Simulation summary

| crystal | system | method | remark | ¹⁷O quadrupole coupling C_Q (eQV_zz/h) [MHz] |
|---|---|---|---|---|
| low-density non-crystalline InGaZnO$_4$ (mass density 5.53 g/cm³) | O atom (bonded to 1 Ga and 2 Zn; 2.56 Å from the defect) at an O vacancy (charge +2; the missing O was bonded to 1 Ga and 2 Zn; nearest metals Zn at 2.2 Å, Ga at 2.3 Å, Zn at 2.5 Å, Zn at 3.1 Å and Ga at 3.7 Å) | HSE06 on r²SCAN geometries | such values missed their lab check; a learned potential made the glass | 4.73 |